First-principles data

- SrAg₂O₄ (I4₁/a): r²SCANh calculated band gap 2.18 eV
- Al₆TeO₁₂ (R-3): HSE06 hybrid DFT net moment 0.00 μB/atom
- FeTiTe (100) surface (F-43m), no spin: r²SCAN+rVV10 surface energy 2.22 J/m2
- Ti₃P₂Se (P6₃/mmc): r2SCAN meta-GGA shear modulus 73 GPa, Young's modulus 180 GPa
- InSb₂S₄I (C2/m): HSE06 hybrid DFT calculated least direct gap 1.54 eV, calculated band gap with spin-orbit coupling 1.29 eV
- KLiO (Cmce), temperature: 300: Boltzmann equation in r²SCAN mean width of the phonons, as a share of their frequency, at 300 K by the Boltzmann equation in r2SCAN 9.30 %
- MgCdIn₂ (F-43m): r²SCAN+rVV10 highest plasma frequency of any direction 9.08 eV
- GaAsO4 (I41md): HSE06 hybrid DFT calculated band gap 2.39 eV